First-principles data

ZrO2 in the polar orthorhombic Pca2_1 structure with Gd replacing 6.25% and Sc replacing 6.25% of the cations, charge-balanced by vacancies on 3.12% of the O sites, stress-free, one quasi-random Zr28Gd2Sc2O62 cell, uniform polarization reversal through the tetragonal structure
functional: HSE06 on r²SCAN+rVV10 geometries
remark: not checked against measurements; a more distorted form of the stress-free polar phase is lower; the tetragonal structure is distorted; the reversed state isn't stable
barrier to reach the tetragonal phase: 22.5 meV per formula unit